Calculated properties

compound; space group; method; result
La5Ir2AgIn2; P4/mbm; r²SCAN; "electrons per atom (filled shells, Ag 4d) 9.7; band centre from the Fermi level (filled shells, Ag 4d) -5.25 eV; electrons per atom (filled shells, In 5s) 1.3; band centre from the Fermi level (filled shells, In 5s) -5.21 eV; electrons per atom (filled shells, In 5p) 2.1; band centre from the Fermi level (filled shells, In 5p) -1.52 eV"
indium(II) oxide; #139; r²SCAN; "electrons per atom (filled shells, In 5s) 0.8; band centre from the valence band top (filled shells, In 5s) -4.81 eV; electrons per atom (filled shells, In 5p) 1.0; band centre from the valence band top (filled shells, In 5p) -2.88 eV; electrons per atom (filled shells, O 2p) 4.9; band centre from the valence band top (filled shells, O 2p) -3.24 eV"